cubic AlAuTi in F-43m was studied in MS2, where its volume equals 19 Å³/atom.

Within optB88-vdW, Mn2CoSn in F-43m (+2% biaxial strain in the (111) plane, other dimensions held) is found to have a density of states within about 0.2 eV of the Fermi level of 1.299 states/eV per atom and a mean Fermi velocity of 2.114 10⁵ m/s.

monoclinic Tl2YLuTe3S in Pm was studied in RS-DDH, where its calculated smallest direct gap equals 1.744 eV.

Within SevenNet-0 (machine-learned potential), tetragonal SnCuNb4 in I422 (remark: without LO-TO splitting) is found to have a top optical phonon of 242 cm-1.